DFT results

Crystal & Symmetry & Case & Method & Result \\
\hline
SnRb$_2$H$_5$F & I4mm, No. 107 & +2.25% [100] uniaxial strain & DFT-HSE06 & onset energy of strong light absorption (abs. coeff. 10/μm) 5.570 eV; reflectivity R(λ = 589 nm) 6.091 %; index of refraction at 589 nm 1.655; extinction coefficient at 589 nm 0.000; index of refraction at 193 nm 2.116; extinction coefficient at 193 nm 0.429 \\
AlGa$_2$B$_2$N$_5$ & R3m, No. 160 & - & DFT-PBEsol & onset energy of strong light absorption (abs. coeff. 10/μm) 4.440 eV; reflectivity R(λ = 589 nm) 16.89 %; index of refraction at 589 nm 2.395; extinction coefficient at 589 nm 0.000; index of refraction at 193 nm 2.953; extinction coefficient at 193 nm 0.677 \\
Al$_2$SrP$_2$ & P6$_3$/mmc, No. 194 & - & DFT-HSE06 & onset energy of strong light absorption (abs. coeff. 10/μm) 2.336 eV; reflectivity R(λ = 589 nm) 32.67 %; index of refraction at 589 nm 3.663; extinction coefficient at 589 nm 0.132; index of refraction at 193 nm 1.636; extinction coefficient at 193 nm 2.581 \\
AlVO$_3$ & P6$_3$/mmc, No. 194 & - & DFT-r2SCAN & onset energy of strong light absorption (abs. coeff. 10/μm) 3.343 eV; reflectivity R(λ = 589 nm) 10.94 %; index of refraction at 589 nm 1.988; extinction coefficient at 589 nm 0.023; index of refraction at 193 nm 2.409; extinction coefficient at 193 nm 0.899 \\
ordered Mg$_{0.4}$Zn$_{0.6}$S$_{0.8}$Te$_{0.2}$ & R3m, No. 160 & - & TASK & onset energy of strong light absorption (abs. coeff. 10/μm) 4.743 eV; reflectivity R(λ = 589 nm) 13.39 %; index of refraction at 589 nm 2.154; extinction coefficient at 589 nm 0.003; index of refraction at 193 nm 2.929; extinction coefficient at 193 nm 1.137 \\
InGa3PSb3 & Amm2 & +1.5% biaxial strain in the (100) plane & PBE0 & onset energy of strong light absorption (abs. coeff. 10/μm) 2.305 eV; reflectivity R(λ = 589 nm) 34.81 %; index of refraction at 589 nm 3.847; index of refraction at 193 nm 1.496; extinction coefficient at 193 nm 2.857 \\
AgYF4 & P4/mmm & - & DFT-HSE06 & onset energy of strong light absorption (abs. coeff. 10/μm) 7.705 eV; reflectivity R(λ = 589 nm) 4.098 %; index of refraction at 589 nm 1.508; extinction coefficient at 589 nm 0.000; index of refraction at 193 nm 1.651; extinction coefficient at 193 nm 0.024 \\
CsKO8BrCl & R3m & - & DFT-HSE06 & onset energy of strong light absorption (abs. coeff. 10/μm) 7.452 eV; reflectivity R(λ = 589 nm) 4.559 %; index of refraction at 589 nm 1.543; extinction coefficient at 589 nm 0.000; index of refraction at 193 nm 1.725; extinction coefficient at 193 nm 0.006 \\
PdK$_2$Br$_3$Cl & Amm2, No. 38 & - & DFT-HSE06 & onset energy of strong light absorption (abs. coeff. 10/μm) 3.761 eV; reflectivity R(λ = 589 nm) 8.316 %; index of refraction at 589 nm 1.810; extinction coefficient at 589 nm 0.000; index of refraction at 193 nm 1.682; extinction coefficient at 193 nm 0.259 \\
PbBi$_2$O$_5$ & Cmc2$_1$, No. 36 & - & DFT-HSE06 & onset energy of strong light absorption (abs. coeff. 10/μm) 3.005 eV; reflectivity R(λ = 589 nm) 18.76 %; index of refraction at 589 nm 2.528; extinction coefficient at 589 nm 0.000; index of refraction at 193 nm 2.609; extinction coefficient at 193 nm 1.100 \\
Sn$_2$PbSrO$_6$ & I$\bar{4}$2m, No. 121 & (100) plane strained biaxially by +1.5% & r²SCANh & onset energy of strong light absorption (abs. coeff. 10/μm) 4.610 eV; reflectivity R(λ = 589 nm) 13.19 %; index of refraction at 589 nm 2.141; extinction coefficient at 589 nm 0.000; index of refraction at 193 nm 2.370; extinction coefficient at 193 nm 1.145 \\
Cs2NaRhF6 & Fm-3m & - & DD-r²SCANH & onset energy of strong light absorption (abs. coeff. 10/μm) 10.50 eV; reflectivity R(λ = 589 nm) 3.792 %; index of refraction at 589 nm 1.484; extinction coefficient at 589 nm 0.000; index of refraction at 193 nm 1.552; extinction coefficient at 193 nm 0.000 \\